Crystal; Space group; Functional; Result
Ba(OH)F·H2O; Cm; r²SCAN+rVV10; net magnetization 0.00 μB/atom
As2 Si1 Sr1; I-42d; r²SCAN+rVV10; cell volume per atom 25.0 Å3/atom
Ag1 C6 Cu1 I2; R3m; r²SCAN+rVV10; formation energy from the elements -0.06 eV atom⁻¹
Co2MnS6; P21/c; DFT (PBE); "shear modulus μ 94 GPa; Young modulus 227 GPa"